DFT results

Within LAK on r2SCAN geometries, a Zn atom (neighbours O at 1.91, 2.01, 2.07 and 2.34 Å; nearest metal Ga at 2.98 Å; 2.04 Å from the defect) at an O vacancy (charge +2; the missing O was bonded to 1 In, 1 Ga and 1 Zn; nearest metals Zn at 2.0 Å, Ga at 2.3 Å, In at 2.5 Å, Ga at 3.1 Å and Ga at 3.3 Å) in amorphous InGaZnO4 (remark: such values missed their lab check; a learned potential made the glass) is found to have a C_Q (e²qQ/h) of ⁶⁷Zn of 40.6 MHz and an electric-field-gradient (EFG) asymmetry η of 0.13.